First-principles data

Formula & System & Method & Remark & ¹⁷O quadrupole coupling C_Q (eQV_zz/h) [MHz] \\
\hline
amorphous InGaZnO$_4$ quenched at 3 K/ps & O atom (bonded to 3 In; 3.92 Å from the defect) at an O vacancy holding one H (charge +1; as H on metal; the missing O was bonded to 1 In, 1 Ga and 2 Zn; nearest metals Ga at 1.9 Å, Zn at 2.1 Å, Zn at 2.5 Å, In at 2.6 Å and Ga at 3.5 Å) & HSE06 on r2SCAN geometries & such values missed their lab check; a learned potential made the glass & 3.65 \\